Simulation summary

Within r2SCAN, RaBa3O4 [Pm-3m] is found to have a mass per unit volume of 6.66 g/cm3, an E_hull (compound itself excluded from the hull) of 8 meV atom⁻¹ and an E_coh of 5.06 eV atom⁻¹.
Pr2Co2B2Cl [P-4m2] was studied in r2SCAN, where its mass per unit volume equals 6.18 g/cm3 and its density of states at the Fermi level equals 0.423 per eV per atom.
Within r2SCAN+rVV10, Sr3Sn4S7 [Cm] is found to have a mass per unit volume of 4.36 g/cm3, an E_hull (compound itself excluded from the hull) of 53 meV atom⁻¹ and an E_coh of 4.26 eV atom⁻¹.
F5TeTl [Pnma, no. 62] was studied in r2SCAN, where its mass per unit volume equals 5.77 g/cm3, its E_hull (compound itself excluded from the hull) equals -91 meV atom⁻¹ and its E_coh equals 3.47 eV atom⁻¹.
Measurements on Cl3Tl (C2/m) find a density of 4.7 g/cm³ (monoclinic) and a cohesive energy of 2.23 eV per atom (heats of formation). Within r2SCAN+rVV10, Cl3Tl [C2/m, no. 12] is found to have a mass per unit volume of 4.66 g/cm3, an E_hull (compound itself excluded from the hull) of -76 meV atom⁻¹ and an E_coh of 2.51 eV atom⁻¹.
In experiments on GaO4Sb (tetragonal, P42/mnm), the density is 6.57 g/cm³. GaO4Sb [P2/c, no. 13] was studied in r2SCAN, where its mass per unit volume equals 6.69 g/cm3, its E_hull (compound itself excluded from the hull) equals 17 meV atom⁻¹ and its E_coh equals 4.57 eV atom⁻¹.
In the lab, Cs2S (Pnma) shows a density of 4.15 g/cm³ (pycnometric). Within rev-vdW-DF2, Cs2S [R-3m, no. 166] is found to have a mass per unit volume of 3.92 g/cm3 and an E_hull (compound itself excluded from the hull) of 58 meV atom⁻¹.
AlF6Y [R-3, no. 148] was studied in r2SCAN+rVV10, where its mass per unit volume equals 3.61 g/cm3, its E_hull (compound itself excluded from the hull) equals 63 meV atom⁻¹ and its E_coh equals 5.84 eV atom⁻¹.
Within r2SCAN+rVV10, Ce2LiOs [Fm-3m, no. 225] is found to have a mass per unit volume of 9.31 g/cm3, an E_coh of 4.72 eV atom⁻¹ and a density of states at the Fermi level of 0.93 per eV per atom.
Within r2SCAN, PtRaSi [P2_13, no. 198] is found to have a mass per unit volume of 9.61 g/cm3, an E_hull (compound itself excluded from the hull) of -185 meV atom⁻¹, an E_coh of 4.88 eV atom⁻¹ and a density of states at the Fermi level of 0.21 per eV per atom.
BrF5Pb3 [Pm, no. 6] was studied in r2SCAN, where its mass per unit volume equals 7.77 g/cm3, its E_hull (compound itself excluded from the hull) equals 84 meV atom⁻¹ and its E_coh equals 3.80 eV atom⁻¹.
Within PBEsol, Ga2LaNi [Cmcm, no. 63] is found to have a mass per unit volume of 7.49 g/cm3 and a density of states at the Fermi level of 0.54 per eV per atom.